BiAu2Ca3 (space group Pnma, orthorhombic) was studied in r2SCAN+rVV10, where its total magnetic moment per atom equals 0.0 μ_B/atom.